Simulation summary

## free-standing (010) slab of polar orthorhombic (Pca21) HfO2 with 6 cation layers, polar along c, each face carrying 2 NH3 per 26 Å² surface cell
HSE06 on r2SCAN+rVV10 geometries results
remark: this method missed its lab check; sensitive to the arrangement of H; the k-mesh can miss a band edge
ionisation potential from the bulk valence band maximum averaged over the two faces: 6.00 eV